4H-silicon carbide, Cr substitutional on Si (CrSi), 4H polytype, charge -2, spin 2, on the quasi-cubic site of Si, about C3v symmetry, nucleus: C with 4 Si at 1.87 to 1.92 Å, 4.8 Å from the atom with the most spin, mean of 3 alike
functional: HSE
¹³C Fermi contact term a: 1.46 MHz
b(¹³C) (where A∥ = a + 2b): 0.22 MHz
spin density integrated over the atom's Voronoi cell: 0.004 electrons
integrated s spin density inside the atomic PAW sphere: 0.001 electrons
p-projected spin magnetization within the atom's PAW sphere: 0.001 electrons

diamond (carbon), Cu at a substitutional site (CuC), charge +1, spin 1, about C3v symmetry, nucleus: C with 4 C at 1.54 to 1.56 Å, 2.95 Å from the atom with the most spin, mean of 3 alike
functional: r2SCAN on HSE06 geometries
remark: in a test radical the isotropic part was over 25% off the all-electron value
¹³C Fermi contact term a: 4.25 MHz
b(¹³C) (where A∥ = a + 2b): -0.49 MHz